Calculated properties

Task: estimate the DFT-PBE result for TaLi₂AsO₆ (R3).
Answer: hole conductivity effective mass (directional harmonic mean) 2.278 m₀